Calculated properties

## ordered K1.5Na0.5S [No. 115]
GGA-PBEsol results
elastic constant C33: 39.27 GPa
elastic constant C44: 5.93 GPa
Poisson's ratio (Hill average): 0.324
longitudinal speed of sound in a polycrystal: 4.248 km/s
transverse speed of sound in a polycrystal: 2.167 km/s
elastic Debye temperature: 231.0 K

## ScNi2Ge2 [No. 139]
GGA-PBEsol results
elastic constant C33: 213.1 GPa
elastic constant C44: 53.15 GPa
Poisson's ratio (Hill average): 0.356
longitudinal speed of sound in a polycrystal: 5.268 km/s
transverse speed of sound in a polycrystal: 2.488 km/s
elastic Debye temperature: 340.5 K

## MgLaCoAl2 [P4/mmm]
GGA-PBEsol results
elastic constant C33: 188.8 GPa
elastic constant C44: 38.30 GPa
Poisson's ratio (Hill average): 0.212
longitudinal speed of sound in a polycrystal: 5.756 km/s
transverse speed of sound in a polycrystal: 3.482 km/s
elastic Debye temperature: 424.9 K

## Mg2In [No. 139]
GGA-PBEsol results
elastic constant C33: 66.72 GPa
elastic constant C44: 16.73 GPa
Drude plasma energy (mean over directions): 8.768 eV
Drude plasma energy (in the basal plane): 9.022 eV
Drude plasma energy (along c): 8.234 eV
resistivity times mean free path, ρλ (mean over directions): 8.500 10⁻¹⁶ Ω m²

## LaPdGeN [No. 129]
GGA-PBEsol results
elastic constant C33: 255.5 GPa
elastic constant C44: 66.47 GPa
Poisson's ratio (Hill average): 0.329
longitudinal speed of sound in a polycrystal: 4.984 km/s
transverse speed of sound in a polycrystal: 2.519 km/s
elastic Debye temperature: 326.2 K

## CdZn4S4Se [No. 119]
LDA results
elastic constant C33: 106.8 GPa
elastic constant C44: 41.98 GPa
Poisson's ratio (Hill average): 0.326
longitudinal speed of sound in a polycrystal: 5.027 km/s
transverse speed of sound in a polycrystal: 2.553 km/s
elastic Debye temperature: 312.0 K

## IrPt2Al2 [No. 164]
HSE results
elastic constant C33: 324.8 GPa
elastic constant C44: 87.84 GPa
Poisson's ratio (Hill average): 0.306
longitudinal speed of sound in a polycrystal: 4.820 km/s
transverse speed of sound in a polycrystal: 2.549 km/s
elastic Debye temperature: 343.9 K

## K2HgSnTe4 [No. 121]
GGA-PBEsol results
elastic constant C33: 43.82 GPa
elastic constant C44: 6.92 GPa
Poisson's ratio (Hill average): 0.283
longitudinal speed of sound in a polycrystal: 2.360 km/s
transverse speed of sound in a polycrystal: 1.299 km/s
elastic Debye temperature: 134.2 K